Simulation summary

Calculations on an O atom (bonded to 1 In, 1 Ga and 2 Zn; 3.12 Å from the defect) at an O vacancy (charge +2; the missing O was bonded to 1 In and 2 Ga; nearest metals Ga at 1.9 Å, Ga at 2.2 Å, In at 2.3 Å, Zn at 2.8 Å and Zn at 2.9 Å) in InGaZnO$_{4}$ (amorphous) with HSE06 on r2SCAN geometries (remark: such values missed their lab check; a learned potential made the glass) yield a quadrupole coupling C_Q of ¹⁷O of -2.60 MHz. Calculations on the gas-phase dissociation Ga(CH2Ph)Cl2 → Ga(CH2Ph)Cl + Cl with r2SCAN-D4//ωB97X-D3(BJ) (remark: not checked against measurements) yield a bond dissociation energy at 0 K of 4.22 eV. Calculations on gaseous CH3CHCHC(CH3)O (10 Pa in a N$_{2}$ background of 100 Pa) with unimolecular rate theory on r2SCAN-D4//PBE0-D3(BJ) (remark: the same calculation in ωB97M-V missed its lab check on main-group rates; faster routes may be missing) yield a log10 of an upper bound on the total one-step unimolecular decomposition rate in s⁻¹ (100 °C) of -24.5, a log10 of an upper bound on the total one-step unimolecular decomposition rate in s⁻¹ (200 °C) of -15.2, a log10 of an upper bound on the total one-step unimolecular decomposition rate in s⁻¹ (300 °C) of -9.2, a log10 of an upper bound on the total one-step unimolecular decomposition rate in s⁻¹ (400 °C) of -5.0 and a temperature at which an upper bound on the total one-step unimolecular decomposition rate reaches 0.01 s⁻¹ of 495 °C. With r2SCAN with HSE06 band edges, we obtain for Sb on Zn's site in zinc-blende ZnSe in F-43m (with the pure elements as reservoirs) (remark: not checked against measurements) a formation energy with Fermi level in mid gap of 2.84 eV and a most stable charge with Fermi level in mid gap of 1 e. With rev-vdW-DF2, we obtain for adsorbed CH$_{3}$NCH on Si–Ti-terminated C54-TiSi$_{2}$(131) (lattice constants ordered a < b < c) a shortest bond from adsorbate C to surface Si of 1.85 Å, a shortest bond from adsorbate C to surface Ti of 2.31 Å, a shortest bond from adsorbate N to surface Si of 1.85 Å, a shortest bond from adsorbate N to surface Ti of 2.29 Å, a C-H bond length within the adsorbate of 1.10 Å and a longest C-N bond length within the adsorbate of 1.47 Å. With LAK on r2SCAN geometries, we obtain for an H atom (of a hydroxyl; nearest O at 0.996 and 1.71 Å; its O has Zn at 2.03 Å (which has 4 O), Zn at 2.08 Å (4 O), In at 2.28 Å (6 O)) at interstitial H (charge +1; as a hydroxyl; nearest metals Zn at 2.3 Å, Zn at 2.6 Å, In at 2.6 Å, In at 2.6 Å and Ga at 2.8 Å) in amorphous In-Ga-Zn oxide (In:Ga:Zn = 5:1:3) (remark: such values missed their lab check, which had only other elements; a learned potential made the glass) a quadrupole coupling C_Q of ²H of 0.200 MHz and a field-gradient asymmetry η of 0.06. With RPBE, we obtain for Cl solute atom at the [001] symmetric tilt Σ5 (310) grain boundary in face-centred cubic Rh (Γ = 1/0.91 atoms/nm²) (remark: only its sign in r2SCAN was checked against measurements) a Rice-Wang change in the work of separation per solute atom (negative if embrittling) (solute at its most stable site on either fracture surface) of -3.70 eV. Calculations on a C atom (bonded to O and 2 C, and to O of the surface) of intact adsorbed hexafluoroacetylacetone (enol) on a-HfO$_{2}$ functionalized with OH at 6.7 groups/nm² (surface coverage 0.84 nm⁻²) with PBEsol ΔSCF on r2SCAN+rVV10 geometries (remark: not checked against measurements; one small patch, and a learned potential made the glass; at best metastable, as a reacted form is lower; a bond of the surface opens) yield a core-level C 1s binding-energy shift (relative to C bonded to O and 2 C in gaseous Hhfac, 1.31, 1.36 and 1.52 Å from its heavy neighbours) of -0.85 eV.